Simulation summary

| compound | space group | system | theory | largest eigenvalue of κ_lat (r2SCAN, phonon BTE, T = 300 K) [W/(m K)] | isotropic average of the lattice thermal conductivity tensor at room temperature without isotopic disorder (phonon Boltzmann equation, r2SCAN meta-GGA) [W/(m K)] | proportion of the scattering of heat-conducting phonons due to four-phonon processes at room temperature with the r²SCAN meta-GGA [%] | phonon MFP at 50% of cumulative κL at room temperature from the Boltzmann transport equation with r2SCAN [nm] | lattice contribution to the thermal conductivity along a at room temperature (Boltzmann transport, r2SCAN functional) [W/(m K)] | κL along b at room temperature (r2SCAN, phonon BTE) [W/(m K)] |
|---|---|---|---|---|---|---|---|---|---|
| rhombohedral LaNa3O3 | R-3 | temperature: 300 | r2SCAN | 3.25 | 2.91 | 6.76 | 41.6 | 3.25 | 3.25 |